Calculated properties

Task: estimate the r2SCAN+rVV10 result for a wurtzite-phase Al0.67Sc0.33N(0001) layer between two platinum (111) contacts held at the same potential (thickness 8 cation planes, zigzag-ordered alloy, fcc Pt electrode strained to the film, abrupt single-domain model, top-interface electrode layer adjacent to the film made entirely of Ta, polarization oriented toward the top interface) (remark: not checked against measurements; an electrode reconstructed).
Answer: polarization along the film normal for the mid-film geometry at zero electric field, with respect to the layered hexagonal structure 106.1 μC/cm2, displacement field D in the middle of the film 105.9 μC/cm2 and εzz at the film center (relative to bulk at the same in-plane lattice) 0.0 %

Q: What does r2SCAN+rVV10 give for a polar Pca2_1 Hf0.5Zr0.5O2(001) slab between the (110) faces of two molybdenum electrodes shorted together (8 cation monolayers, chemically ordered alloy, epitaxially strained bcc Mo, ideal abrupt monodomain, nonpolar reference cubic fluorite, Ti substituted for the electrode metal in the plane next to the film at the top interface, P pointing into the top interface) (remark: not checked against measurements; a band edge is near the Fermi level in r2SCAN+rVV10, so carriers may spill into the film)?
A: The zero-field surface-normal polarization of the local structure at mid-thickness (cubic fluorite taken as P = 0) is 42.7 μC/cm2 and the displacement field D in the middle of the film is 39.7 μC/cm2.

Task: estimate the r2SCAN+rVV10 result for the short-circuited TaN(111)/Pca2_1-Hf0.5Zr0.5O2(001)/TaN(111) heterostructure with each electrode terminated by its Ta plane (8 cation planes thick, ordered alloy, rock-salt TaN strained to fit the film, abrupt single-domain model, polarization counted from cubic fluorite, with 1/2 O added and 1/2 H added for each outermost cation at its top interface, polarized away from the top interface) (remark: not checked against measurements; an electrode reconstructed).
Answer: zero-field surface-normal polarization of the local structure at mid-thickness (cubic fluorite taken as P = 0) 67.8 μC/cm2, displacement field D in the middle of the film 71.7 μC/cm2 and εzz at the film center (relative to bulk at the same in-plane lattice) -0.5 %

Task: estimate the r2SCAN+rVV10 result for the short-circuited RuO2(100)/Pca2_1-Hf0.5Zr0.5O2(001)/RuO2(100) heterostructure with each electrode terminated by its O plane (8 cation planes thick, ordered alloy, rutile RuO2 strained to fit the film, abrupt single-domain model, polarization counted from cubic fluorite, with 1/2 N added for each outermost cation at its top interface, polarized toward the top interface) (remark: not checked against measurements).
Answer: zero-field surface-normal polarization of the local structure at mid-thickness (cubic fluorite taken as P = 0) 52.6 μC/cm2, εzz at the film center (relative to bulk at the same in-plane lattice) -0.5 % and mean bulk cation–anion polar displacement along the out-of-plane direction 0.29 angstrom

Task: estimate the r2SCAN+rVV10 result for a short-circuited capacitor of tetragonal P4mm PbZr0.5Ti0.5O3(001) with Co-terminated CoAl(001) electrodes (16 cation planes thick, ending in (Zr,Ti)O2 below and PbO above, ordered alloy, CsCl-type CoAl strained to fit the film, abrupt single-domain model, polarized toward the top interface) (remark: not checked against measurements).
Answer: zero-field out-of-plane polarisation of the structure at the centre of the film 77.6 μC/cm2, εzz at the film center (relative to bulk at the same in-plane lattice) -0.5 % and mean bulk cation–anion polar displacement along the out-of-plane direction 0.42 angstrom